Computed values

Pd5Ti3 [P4/mmm], Re dopant on a Ti site (Re_Ti) (next to 9 Pd and 5 Ti), site fraction 1/12 / SOGGA11 / DOS near EF (about ±0.4 eV): 0.796 states/eV per atom / DOS spin polarization near EF: 0.07 % / total spin moment ms of the cell: 0.589 μB / largest local spin magnetic moment μ_spin: 0.291 μB
awaruite (FeNi3), Ta dopant on a Fe site (Ta_Fe), site fraction 1/8 / mBEEF / DOS near EF (about ±0.4 eV): 0.572 states/eV per atom / DOS spin polarization near EF: -52.13 % / total spin moment ms of the cell: 37.85 μB / largest local spin magnetic moment μ_spin: 3.271 μB
Co6AlAgCu6 [Pm] / v2-sregTM / DOS near EF (about ±0.4 eV): 0.608 states/eV per atom / DOS spin polarization near EF: -52.53 % / largest local spin magnetic moment μ_spin: 1.768 μB
Hf2Ta2C3 [P-1] / r²SCAN+SOC / DOS near EF (about ±0.4 eV): 0.266 states/eV per atom
Fe2O6PbSn [Pmn21] / MS-B86bl (remark: not the ground state) / DOS near EF (about ±0.4 eV): 0.346 states/eV per atom / DOS spin polarization near EF: -32.32 % / largest local spin magnetic moment μ_spin: 3.308 μB
β′-Mg9Si5, Ca dopant on a Mg site (Ca_Mg) (4-fold site), site fraction 1/18 / DFT (r2SCAN) / DOS near EF (about ±0.4 eV): 0.067 states/eV per atom
Ti2NAs [P63/mmc] / DFT (r2SCAN) / DOS near EF (about ±0.4 eV): 0.355 states/eV per atom
NbTi3O8 [Cm] / BEEF-vdW / DOS near EF (about ±0.4 eV): 0.588 states/eV per atom
N2Sc3 [P-3m1], P dopant on a N site (P_N), site fraction 1/14 / hybrid DFT (HSE06) / DOS near EF (about ±0.4 eV): 0.288 states/eV per atom
NbTa3 [P4/mmm] / DFT (r2SCAN) / DOS near EF (about ±0.4 eV): 1.279 states/eV per atom
Co3NiTi2 [R-3m] / DFT-PBEsol (remark: doubtful: the cells may be in different spin or electronic states, so their differences needn't come from the stated change) / DOS near EF (about ±0.4 eV): 1.387 states/eV per atom
Mn5Si3-type Si3Zr5, Ca dopant on a Zr site (Ca_Zr) (8-fold site), 10% Ca substitution / DFT (r2SCAN) / DOS near EF (about ±0.4 eV): 0.532 states/eV per atom
S10Ta2W3 [P1], Br dopant on a S site (Br_S) (site 10 of 10), site fraction 1/20 / optB86b-vdW / DOS near EF (about ±0.4 eV): 0.298 states/eV per atom
RhCo [P3m1], Ag substituting for Rh (site 5 of 7), 14.3% Ag / PBEsol+SOC / DOS near EF (about ±0.4 eV): 1.255 states/eV per atom / total spin moment ms of the cell: 13.72 μB / largest local spin magnetic moment μ_spin: 1.884 μB / max. abs. orbital moment on a single atom: 0.102 μB
HfSi2 [C2/c], Nb dopant on a Hf site (Nb_Hf), site fraction 1/10 / HSE03 / DOS near EF (about ±0.4 eV): 0.258 states/eV per atom
Nb2WSi3C6 [P3m1], Ge substituting for C (site 1 of 6), 1 in 24 / vdW-DF2 / DOS near EF (about ±0.4 eV): 0.316 states/eV per atom